Calculated properties

At the MS0 level, BiIn (space group #11) shows a calculated VBM–CBM gap of 0.00 eV.
According to GGA-PBEsol, ScZn3AlO6 (space group R3m) (-0.75% biaxial strain in the (11-20) plane) has a calculated minimum direct energy gap of 2.056 eV.
According to GGA-PBEsol, Fe$_{2}$PdTe$_{4}$ (space group #12) has a volume per atom of 20.6 Å³/atom.
According to GGA-PBEsol, FeLiF$_{6}$ (space group #148) has a minimum optical phonon frequency ω$_{min}$ at the Γ point (imaginary modes negative) of 41.27 cm^-1.
At the AM05 level, cubic Laves phase Ni$_{2}$Sc (under 10 GPa) shows a minimum optical phonon frequency ω$_{min}$ at the Γ point (imaginary modes negative) of 116.2 cm^-1.
At the r²SCAN level, C$_{2}$P$_{2}$O$_{6}$S$_{2}$ (space group #15) (under 6 GPa) (remark: doubtful) shows a m$_{h}$* (harmonic average over directions) of 0.979 m_e.
According to WC, AuCs (space group #221) (under 2 GPa) has a m$_{h}$* (harmonic average over directions) of 0.098 m_e.
According to vdW-DF-C09, In$_{3}$AuAs$_{2}$S$_{2}$ (space group #115) (remark: without LO-TO splitting) has a highest optical phonon frequency at Γ of 281 cm^-1.
At the SevenNet-0 (machine-learned potential) level, PdCaSi$_{2}$Ge (space group #107) shows a minimum optical phonon frequency ω$_{min}$ at the Γ point (imaginary modes negative) of 29.69 cm^-1.
At the r²SCAN level, Au$_{2}$Mg$_{2}$Ca$_{3}$P$_{4}$ (space group #164) shows an E$_{f}$ of -1.07 eV per atom.
At the SevenNet-0 (machine-learned potential) level, NiCrHf$_{2}$ (space group #123) (in the Hf$_{2}$CrPt lattice) (remark: doubtful: it relaxed to a cell whose proportions differ from the given one's by over 8%) shows an incompressibility of 119 GPa.
According to r²SCAN, Al$_{2}$InB$_{2}$As$_{5}$ (space group #1) (P1 chemical order, 63% hetero-pairs) has an E$_{f}$ of -0.20 eV per atom.
According to HSE, ZrMgNa$_{2}$SeS$_{3}$ (space group #1) has a mass per unit volume of 3.353 g/cm³, a ⟨d$_{NN}$⟩ of 2.651 Å, an a-axis lattice constant of 7.592 Å, a b of 7.594 Å and a lattice constant c of 7.983 Å.
According to GGA-PBEsol, InCuCo (space group #107) has an elastic Debye temperature θ$_{D}$ of 312.8 K.
At the WC level, ordered Hg$_{0.25}$Mg$_{0.75}$Se$_{0.75}$Te$_{0.25}$ (space group #156) shows a calculated minimum direct energy gap of 0.455 eV.
According to DFT-LDA, MoBaAsO$_{6}$ (space group #163) has a net magnetization of 0.00 μ_B/atom.